First-principles data

Compound  Theory  Remark  Result
Σ7(123) GB of Mo co-doped with O (interstitial position 1) and C (interstitial position 3)  LDA (CP2K, on a learned potential's structure, mesh ang: 28, transmission mesh ang: 130)  -  specific resistance 1.580 fΩ m²
atomic oxygen on a +7.5% strained Cu(111) surface  the mean of r2SCAN and BEEF-vdW  -  O adsorption energy at 1/4 ML -1.93 eV; O adsorption energy from 1/4 to 1/2 ML -0.86 eV; O adsorption energy from 1/2 to 1 ML 0.55 eV; change in work function at 1/4 ML 0.94 eV; energy of swapping the top two layers under oxygen 0.00 eV/atom
As in a void of the film (site 2, with 2 Ti and 4 Si as neighbours) at a contact of amorphous Ti0.50Si0.50 on Si, wide sample 7  HSE06 + spin-orbit coupling  -  segregation energy from the bulk -0.87 eV; shift of the electron barrier 0.046 eV
a-SiO₂ model B O migration step at site 125 (path O-Si(IV)-O, Si-O-Si 150°/145°, strain +3.0%)  r2SCAN (VASP, on a learned potential's structure)  -  migration barrier 2.25 eV
insertion reaction of GeH₂ with the H₃Si–NH₂ σ bond  MP2 (PySCF)  -  binding energy of the complex 82.10 kJ/mol; insertion barrier -0.94 kJ/mol; reaction energy -114.95 kJ/mol
O-doped Mo Σ17(530) grain boundary (interstitial site 2)  r2SCAN (our DFT code, on a learned potential's structure, mesh ang: 32)  -  segregation energy per defect -2.20 eV
silicon hopping along Si(III)–O–Si(IV) at the interface between Si(110) and SiO₂ subjected to +3.2% strain (model C, crossing 13 with a 136° Si–O–Si angle)  HSE06 (CP2K, on a learned potential's structure)  -  energy change in the hop 0.02 eV
O adsorbed on monolayer Co on Ru(0001)  the mean of r2SCAN and BEEF-vdW  -  O adsorption energy at 1/4 ML -2.98 eV; O adsorption energy from 1/4 to 1/2 ML -1.26 eV; O adsorption energy from 1/2 to 1 ML -2.11 eV; change in work function at 1/4 ML 0.58 eV; upright O vibration at 1/4 ML 432 cm⁻¹; energy of swapping the top two layers under oxygen 0.27 eV/atom
Rh Σ11(113) grain boundary with B substituted at the tight site  HSE06 (our DFT code, on a learned potential's structure, mesh ang: 24)  -  segregation energy per defect -0.34 eV; boundary energy 0.13 J/m²
atomic oxygen on a +0.7% strained Zr(0001) surface  RPA (GPAW, free layers: 2, layers: 4)  -  O adsorption energy from 1/2 to 1 ML -5.42 eV
O adsorbed on monolayer Tc on Ag(111)  HSE06 (our DFT code, free layers: 2, k points: 12, layers: 4)  -  O adsorption energy at 1/4 ML -4.87 eV; change in work function at 1/4 ML -0.67 eV
S for Ge in plane 1 (site 7, with 3 Ti, 2 Ge and 1 Si as neighbours) at a contact of amorphous Ti0.50(Si,Ge)0.50 on Si0.5Ge0.5, wide sample 3  HSE06 + spin-orbit coupling  -  segregation energy from the bulk -2.31 eV; shift of the electron barrier -0.047 eV
sample 1 of the contact of amorphous Ti₀.₆₂(Si,Ge)0.38 on Si₀.₅Ge₀.₅ with Ge replaced by B at plane 3, site 3 (2 Ge and 2 Si neighbours)  HSE06 + spin-orbit coupling  -  segregation energy from the bulk -0.42 eV; shift of the electron barrier 0.467 eV
Ge diffusion via the O–Si⁴⁺–O path at the SiO₂/Si(001) interface (model A, around site 17, ∠Si–O–Si = 142° and 165°)  HSE06 (VASP, on relaxed structures, force limit: 0.015)  -  migration barrier 0.85 eV
Cu Σ9(221) GB with S substituted at the large-volume site in a 2× supercell  r2SCAN (VASP, on a learned potential's structure, cutoff ev: 450, mesh ang: 32)  -  segregation energy per defect -0.61 eV; boundary energy 0.6 J/m²
S-doped Mo Σ11(113) GB (interstitial site 1)  LDA (CP2K, on a learned potential's structure)  -  specific resistance 1.117 fΩ m²
Sb for Si in plane 1 (site 1, with 3 Ti, 2 Ge and 1 Si as neighbours) at a contact of amorphous Ti0.62(Si,Ge)0.38 on Si0.5Ge0.5, sample 3  r2SCAN  -  volume added by the dopant 6.94 Å³; energy left once the dopant is taken out 0.00040 eV; volume change left once the dopant is taken out, in size 0.069 Å³
Rh Σ11(113) GB + C_i (site 1) + H_i (site 2)  r2SCAN (our DFT code, on a learned potential's structure)  -  specific resistance 0.524 fΩ m²
insertion reaction of Al(SiH₃) with the H₃Si–OH σ bond  MP2 (Psi4)  -  insertion barrier -0.48 kJ/mol
arsenic diffusion via Si⁰–Si²⁺–O in Si(001)/SiO₂ interface model A (entry 8, d(Si–Si) = 2.39 Å, ∠Si–O–Si = 136°)  HSE06  -  energy change in the hop 1.60 eV
oxygen adsorbed on Hf(0001) with a subsurface Nb layer  BEEF-vdW (VASP, free layers: 2, k points: 12, layers: 4)  may be unconverged  change in work function at 1/4 ML -0.06 eV
As for Ge in the film (site 3, with 5 Ti and 2 Ge as neighbours) at a contact of amorphous Ti0.50Ge0.50 on Ge, sample 1  r2SCAN  -  volume added by the dopant -0.310 Å³; energy left once the dopant is taken out 1e-05 eV; volume change left once the dopant is taken out, in size 0.11 Å³
substitutional P on Si site 1 (4 Si neighbors) in layer 3 of the a-Ti₀.₅₀(Si,Ge)0.50/Si₀.₅Ge₀.₅ contact (sample 23)  HSE06 + spin-orbit coupling  -  segregation energy from the bulk -0.78 eV; shift of the electron barrier -0.720 eV
oxygen chemisorbed on a one-atom-thick rhodium overlayer on the (111) face of platinum at +7 percent strain  RPA (VASP)  -  O adsorption energy from 1/2 to 1 ML -1.76 eV
Ga-on-Ge substitutional defect with 5 Ti and 1 Ge neighbours in the amorphous Ti₀.₅₀(Si,Ge)0.50 overlayer on Si₀.₅Ge₀.₅ (contact sample 13, site 1)  a tunnelling model on HSE06 + spin-orbit coupling  -  log10 of the contact resistivity in Ω cm² -8.70
(112̄4) grain boundary in Ru with interstitial O at site 1  PET-MAD (a learned potential)  -  segregation energy per defect -0.97 eV; excess volume 0.418 Å
oxygen on Sc(0001)  the mean of r2SCAN and BEEF-vdW  -  O adsorption energy at 1/4 ML -6.50 eV; O adsorption energy from 1/4 to 1/2 ML -6.46 eV; O adsorption energy from 1/2 to 1 ML -6.43 eV; change in work function at 1/4 ML 0.05 eV; upright O vibration at 1/4 ML 283 cm⁻¹; energy of swapping the top two layers under oxygen 0.00 eV/atom
Σ13(510) grain boundary in Mo with vacancies at both the loose site and the tight site  r2SCAN (our DFT code, on a learned potential's structure, coarse mesh)  -  segregation energy per defect -3.06 eV; boundary energy 1.995 J/m²
Σ13(320) GB in Ir containing an interstitial C impurity in cavity 1  r2SCAN  -  excess volume 0.451 Å; specific resistance 0.437 fΩ m²
Ge hopping along Si⁰-Si²⁺-NH(for O) at a Si(001)/SiO2 interface, model A (entry 19: Si-Si 2.35 Å, Si-O-Si 139°)  HSE06 (CP2K, on relaxed structures, arrangements: 3)  -  energy change in the hop -0.330 eV
Σ5(210) copper grain boundary with carbon segregated to interstitial site 3 in a 2-fold supercell  r2SCAN (VASP, on a learned potential's structure, cutoff ev: 450, grain ang: 13.5, mesh ang: 32, relaxed ang: 9)  -  segregation energy per defect -0.84 eV; boundary energy 0.54 J/m²
Si/amorphous Co₀.₅₀Si₀.₅₀ interface (sample 2) with Sb in place of Si at site 4 of layer 2 (neighboring atoms: 1 Co and 4 Si)  r2SCAN  -  volume added by the dopant 9.53 Å³; energy left once the dopant is taken out 0.00021 eV; volume change left once the dopant is taken out, in size 0.099 Å³